[r2SCAN+rVV10 and r2SCAN] rhombohedral ordered Mg0.5Cd0.5Te0.5Se0.5 (No. 160): square of the largest thickness-shear coupling factor k = 1.9 %, largest thin-film piezoelectric coefficient e31,f = 0.20 C/m², maximum energy harvesting figure of merit = 0.52 GPa
[r2SCAN+SOC] rhombohedral InBi3S6 (No. 160), n-type conduction (remark: The undoped crystal's own electrons and holes change the coefficient by 10 μV/K or more up to 10¹⁸ per cm³ at 900 K, and the second set's often at heavier doping and lower temperature too. Those values hang on the gap, and on giving electrons and holes the same relaxation time. r2SCAN usually makes a gap too narrow. HSE06 gives these bands a gap of 0.81 eV): thermoelectric power (TEP) at 300 K with doping of 1e+18 per cubic centimetre = -379 uV/K, thermoelectric power (TEP) at 300 K with doping of 1e+19 per cubic centimetre = -186 uV/K, thermoelectric power (TEP) at 300 K with doping of 1e+20 per cubic centimetre = -36 uV/K
[HSE06+SOC] 3R-molybdenum diselenide (No. 160), n-type conduction: thermoelectric power (TEP) at 300 K with doping of 1e+18 per cubic centimetre = -574 uV/K, thermoelectric power (TEP) at 300 K with doping of 1e+19 per cubic centimetre = -379 uV/K, thermoelectric power (TEP) at 300 K with doping of 1e+20 per cubic centimetre = -208 uV/K, thermoelectric power (TEP) at 300 K with doping of 1e+21 per cubic centimetre = -84 uV/K
[r2SCAN+SOC] rhombohedral InScSe2 (No. 166), n-type conduction (remark: The undoped crystal's own electrons and holes change the coefficient by 10 μV/K or more up to 10¹⁸ per cm³ at 300 K, up to 10²⁰ at 600 K and up to 10²⁰ at 900 K, and the second set's often at heavier doping and lower temperature too. Those values, of which some even have their sign reversed, hang on the gap, and on giving electrons and holes the same relaxation time. r2SCAN usually makes a gap too narrow. HSE06 gives these bands a gap of 0.44 eV): largest ratio of power factor to scattering time at 300 K = 21 ×10¹⁰ W/(m K² s), largest ratio of power factor to scattering time at 600 K = 61 ×10¹⁰ W/(m K² s), largest ratio of power factor to scattering time at 900 K = 92 ×10¹⁰ W/(m K² s)
[r2SCAN+U] CoGeF6 (R-3), at 600 K: phonon frequency at which cumulative κ_lat reaches 50% of the total = 64 cm⁻¹, phonon frequency at which cumulative κ_lat reaches 90% of the total = 192 cm⁻¹
[r2SCAN+SOC] monoclinic ordered GeTe0.5S0.5 (No. 11), hole carriers (remark: The undoped crystal's own electrons and holes change the coefficient by 10 μV/K or more up to 10¹⁸ per cm³ at 600 K and up to 10¹⁹ at 900 K, and the second set's often at heavier doping and lower temperature too. Those values hang on the gap, and on giving electrons and holes the same relaxation time. r2SCAN usually makes a gap too narrow. HSE06 gives these bands a gap of 0.83 eV): thermoelectric power (TEP) at 900 K with doping of 1e+18 per cubic centimetre = 230 uV/K, thermoelectric power (TEP) at 900 K with doping of 1e+19 per cubic centimetre = 439 uV/K, thermoelectric power (TEP) at 900 K with doping of 1e+20 per cubic centimetre = 295 uV/K, thermoelectric power (TEP) at 900 K with doping of 1e+21 per cubic centimetre = 121 uV/K
[r²SCAN] monoclinic HoKRb2F6 (No. 14): average frequency weighted by the Rb partial VDOS = 75 cm⁻¹, average frequency weighted by the K partial VDOS = 151 cm⁻¹, average frequency weighted by the Ho partial VDOS = 138 cm⁻¹, average frequency weighted by the F partial VDOS = 225 cm⁻¹
[r²SCAN] orthorhombic Mg3CaO4 (No. 47): highest longitudinal-optic (LO) polar mode frequency = 701 cm⁻¹
[r²SCAN] monoclinic VTi2C2 (No. 12) (remark: without LO-TO splitting): ω_max(Γ) = 707 cm⁻¹
[r2SCAN+rVV10] CsBiZnTe3 (Cmcm), at 300 K: phonon frequency at which cumulative κ_lat reaches 50% of the total = 28 cm⁻¹, phonon frequency at which cumulative κ_lat reaches 90% of the total = 86 cm⁻¹
[r2SCAN+SOC] orthorhombic ordered HgSe0.25S0.75 (No. 31) (remark: The undoped crystal's own electrons and holes change the coefficient by 10 μV/K or more up to 10¹⁹ per cm³ at 300 K, up to 10²⁰ at 600 K and up to 10²⁰ at 900 K, and the second set's often at heavier doping and lower temperature too. Those values, of which some even have their sign reversed, hang on the overlap, and on giving electrons and holes the same relaxation time. r2SCAN can close a real gap): conductivity-to-relaxation-time ratio (undoped, a direction, 300 K) = 0.94 ×10¹⁸ per Ω m s, conductivity-to-relaxation-time ratio (undoped, a direction, 600 K) = 2.1 ×10¹⁸ per Ω m s, conductivity-to-relaxation-time ratio (undoped, a direction, 900 K) = 3.5 ×10¹⁸ per Ω m s, intrinsic σ/τ along b at 300 K = 0.89 ×10¹⁸ per Ω m s, intrinsic σ/τ along b at 600 K = 2.0 ×10¹⁸ per Ω m s, intrinsic σ/τ along b at 900 K = 3.5 ×10¹⁸ per Ω m s
[r²SCAN] rhombohedral SnSc2MgO6 (No. 146): root-mean-square displacement of oxygen along the c axis at 298 K = 0.075 Å, O RMS displacement ⊥ c at 298 K = 0.070 Å
[r²SCAN] monoclinic ZnCa2PN (No. 11): r.m.s. amplitude of vibration of calcium parallel to the a axis at 298 K = 0.092 Å, Ca rms displacement from equilibrium along b, ⟨u_b²⟩^(1/2), at 298 K = 0.086 Å, root-mean-square displacement of calcium along the c axis at 298 K = 0.087 Å, r.m.s. amplitude of vibration of zinc parallel to the a axis at 298 K = 0.078 Å, Zn rms displacement from equilibrium along b, ⟨u_b²⟩^(1/2), at 298 K = 0.088 Å, root-mean-square displacement of zinc along the c axis at 298 K = 0.102 Å
[r2SCAN+SOC] monoclinic CdCu2SiTe2S2 (No. 5), n-type conduction: thermoelectric power (TEP) at 600 K with doping of 1e+18 per cubic centimetre = -364 uV/K, thermoelectric power (TEP) at 600 K with doping of 1e+19 per cubic centimetre = -189 uV/K, thermoelectric power (TEP) at 600 K with doping of 1e+20 per cubic centimetre = -110 uV/K
[r2SCAN+rVV10] RbMnP (P4/nmm): hull distance = 0.0 meV/atom, E_coh per atom = 3.27 eV atom⁻¹, D_calc = 3.94 g/cm3
[r²SCAN] aluminate sodalite Al6Cd4O12Te: RMS displacement per Cartesian direction of O atoms at 0 K = 5.8 pm, RMS displacement per Cartesian direction of O atoms at 300 K = 9.5 pm, RMS displacement per Cartesian direction of Al atoms at 0 K = 4.4 pm, RMS displacement per Cartesian direction of Al atoms at 300 K = 7.4 pm, RMS displacement per Cartesian direction of Cd atoms at 0 K = 4.0 pm, RMS displacement per Cartesian direction of Cd atoms at 300 K = 9.6 pm